Simulation summary

At the hybrid DFT (HSE06) level, chalcopyrite zinc tin phosphide shows a calculated energy gap of 1.69 eV. In experiments on it, the band gap is 1.66 eV.
According to PBE+D4, the (001) surface of Mg2ZnSi2 [P2/c] (6.7 Å film) has a calculated energy gap of 0.00 eV.
According to hybrid DFT (HSE06), the (110) γ-copper(I) bromide surface [F-43m] (6.1 Å thick layer) has a calculated energy gap of 2.46 eV. Experiment gives bulk CuBr (F-43m) a band gap of 3.0 eV (approximate).
At the DFT (r2SCAN) level, a 2D form of ScGe$_2$SbSe$_5$ [P3m1] (thickness 1 layer) shows a calculated energy gap of 0.88 eV.
According to LAK, In3AlP3Sb [Aem2] has a calculated energy gap of 1.02 eV.
According to DFT-LDA, a thin (111)-oriented layer of CoSi$_2$ (cobalt disilicide) (approximately 12 Å thick) has a calculated energy gap of 0.00 eV.
At the LDA (VWN) level, a sheet of SiS2 [P42/nmc] (1 layer) shows a calculated energy gap of 1.53 eV.
At the HSEsol level, the (100) KLaHf$_2$O$_6$ surface [Imm2] (5.9 Å thick layer) shows a calculated energy gap of 4.77 eV.